* gas-phase dissociation YEt2(OH) → YEt(OH) + C2H5: CCSD(T)//ωB97X-D3(BJ) (remark: not checked against measurements) ΔE$_{diss}$(0 K) 2.73 eV
* gas-phase dissociation YCl3(OMe2) → YCl2(OMe2) + Cl: CCSD(T)//ωB97X-D3(BJ) (remark: not checked against measurements) ΔE$_{diss}$(0 K) 5.65 eV